Calculations on the trigonal MoNiP8(0001) surface (P-31c, trigonal) (terminated by a half layer of Ni over P) with r2SCAN yield an isotropic surface stress f (tensile positive) of 2.2 N/m. Calculations on oxygen on the sulfur site (OS) in NaCl-type BaS with HSE06 yield a (0/2+) transition level above the valence band of 0.59 eV and a (0/2+) transition level below the conduction band of 2.53 eV. With PBE0, we obtain for a calcium–vacancy defect pair (CaY–VY) in C-type Y2O3 (remark: the host may rearrange around Ca_Y–v_Y(0); the host may rearrange around v_Y(+1)) a pair binding energy (> 0 is attractive) for Ca_Y′ + V_Y• → (Ca_Y-V_Y)× of 0.58 eV. With HSE06, we obtain for a nitrogen–titanium defect pair (NO–TiZr) in monoclinic ZrO2 (remark: N_O–Ti_Zr(+5) may not be converged) a (4+/5+) transition level above the valence band of 1.03 eV and a (4+/5+) transition level below the conduction band of 4.17 eV.